Simulation summary

When β-arsenic(III) telluride in R-3m is calculated with r²SCAN+D4, the density is 6.20 g/cm³ and the energy above competing phases is 19 meV/atom. Experiment gives As2Te3 (monoclinic, C2/m) a density of 6.25 g/cm³.
When EuLuSb in I4/mmm is calculated with r2SCAN, the density is 8.21 g/cm³, the energy above competing phases is -1 meV/atom, the cohesive energy is 4.00 eV/atom and the states at Fermi level is 0.56 per eV per atom.
When Na3CuMn2Te4 in Cm is calculated with r2SCAN, the density is 4.43 g/cm³ and the cohesive energy is 3.01 eV/atom.
We ran r2SCAN on VBe2 in Fd-3m and found that its density is 3.95 g/cm³, its energy above competing phases is -55 meV/atom, its cohesive energy is 4.34 eV/atom and its states at Fermi level is 0.53 per eV per atom. In the lab, VBe2 (P63/mmc) shows a density of 3.834 g/cm³ (X-ray density).
When Bi2SiO4Cl2 in C2/c is calculated with r²SCAN+rVV10, the density is 6.17 g/cm³, the energy above competing phases is 156 meV/atom and the cohesive energy is 4.52 eV/atom.
When Ti3W2Si3 in P63/mcm is calculated with PBE, the density is 8.08 g/cm³, the energy above competing phases is 30 meV/atom, the cohesive energy is 6.36 eV/atom and the states at Fermi level is 0.54 per eV per atom.
We ran PBE on Mn3Sb in I4/mmm and found that its density is 8.41 g/cm³, its energy above competing phases is 100 meV/atom, its cohesive energy is 3.51 eV/atom and its states at Fermi level is 0.60 per eV per atom.
We ran PBE on RbNbBr6 in C2/c and found that its density is 3.39 g/cm³, its energy above competing phases is -25 meV/atom and its cohesive energy is 3.15 eV/atom.
When Fe2(OH)3Br in Pm is calculated with r²SCAN+rVV10, the density is 3.81 g/cm³, the energy above competing phases is 80 meV/atom and the cohesive energy is 4.06 eV/atom.
We ran r2SCAN on Li2MnF4 in P1 and found that its density is 3.19 g/cm³, its energy above competing phases is 53 meV/atom and its cohesive energy is 4.41 eV/atom.
When Heusler ScPt2In is calculated with r2SCAN, the density is 13.01 g/cm³, the energy above competing phases is 7 meV/atom, the cohesive energy is 5.46 eV/atom and the states at Fermi level is 0.43 per eV per atom.
We ran r2SCAN on NiZr3S6 in R-3 and found that its density is 4.42 g/cm³, its energy above competing phases is 61 meV/atom, its cohesive energy is 5.52 eV/atom and its states at Fermi level is 0.34 per eV per atom.
We ran r2SCAN on K2Au4S3 in Pmmn and found that its density is 7.34 g/cm³, its energy above competing phases is 26 meV/atom and its cohesive energy is 3.31 eV/atom.
We ran r2SCAN on Li2Tl in R-3m and found that its density is 5.59 g/cm³, its energy above competing phases is 117 meV/atom, its cohesive energy is 1.91 eV/atom and its states at Fermi level is 0.50 per eV per atom.
We ran r2SCAN on Cs2GeTe3O12 in R-3m and found that its density is 5.95 g/cm³, its energy above competing phases is -69 meV/atom and its cohesive energy is 3.99 eV/atom.
We ran r²SCAN+rVV10 on Ti2SnS5 in P21/m and found that its density is 3.51 g/cm³, its energy above competing phases is 37 meV/atom and its cohesive energy is 4.81 eV/atom.